Ge1 S1 in Cmcm, No. 63 by r2SCAN+rVV10 => density 3.63 g/cm³, energy above competing phases 28 meV/atom, cohesive energy 3.84 eV/atom, states at Fermi level 0.01 per eV per atom; vs measured: Ge1 S1 (Pnma): cohesive energy = 715 kJ/mol (heats of formation); Ge1 S1 (amorphous): density = 3.31 g/cm³ (freshly precipitated powder)
Ni2 O3 in R-3m, No. 166 by r2SCAN+U => density 5.88 g/cm³; vs measured: Ni2 O3 (phase not stated): density = 4.83 g/cm³
AgCuZnAlSe4 in I-4 by r2SCAN+rVV10 => density 5.31 g/cm³, energy above competing phases 47 meV/atom, cohesive energy 3.51 eV/atom, states at Fermi level 0.65 per eV per atom
K2 Pr1 S4 Sb1 in P21, No. 4 by r2SCAN+rVV10 => density 3.55 g/cm³
silver tantalum iodide AgTaI6 in R-3, No. 148 by r2SCAN+rVV10 => density 6.20 g/cm³, energy above competing phases 26 meV/atom, cohesive energy 2.97 eV/atom
Bi2 Ge1 O12 Pd1 Sb2 in P312, No. 149 by r2SCAN+rVV10 => density 7.42 g/cm³, energy above competing phases 15 meV/atom, cohesive energy 4.41 eV/atom
ZrNbB4 in P6/mmm by r2SCAN meta-GGA => density 6.47 g/cm³, energy above competing phases -3 meV/atom, cohesive energy 7.04 eV/atom, states at Fermi level 0.23 per eV per atom
Ni-Zn-Al compound Ni3ZnAl2 in P-3m1, No. 164 by r2SCAN meta-GGA => density 6.99 g/cm³, energy above competing phases 5 meV/atom, cohesive energy 4.30 eV/atom, states at Fermi level 0.47 per eV per atom
titanium iridium niobium oxide Ti6IrNbO16 in C2/m, No. 12 by r2SCAN meta-GGA => density 5.39 g/cm³, energy above competing phases 32 meV/atom, cohesive energy 6.60 eV/atom
copper magnesium oxide CuMg5O6 in Pmma, No. 51 by r2SCAN+U => density 4.16 g/cm³, energy above competing phases 16 meV/atom
scandium gallium oxide ScGaO3 in P63/mmc, No. 194 by r2SCAN meta-GGA => density 4.91 g/cm³, cohesive energy 6.04 eV/atom
calcium technetium ruthenium germanide CaTcRuGe2 in I-4m2, No. 119 by r2SCAN meta-GGA => density 6.99 g/cm³, energy above competing phases 56 meV/atom, cohesive energy 4.90 eV/atom, states at Fermi level 0.52 per eV per atom